{"compound": "Al6PAs4Sb", "space_group": "Pm, No. 6", "system": "Se_Sb defect, on 1 of 4 sublattice sites", "method": "r2SCAN+D3(BJ)-ATM+SOC", "calculated largest spacing between adjacent energy levels near the Fermi level [eV]": 1.448, "calculated E_gap (HOMO-LUMO) [eV]": 0.000}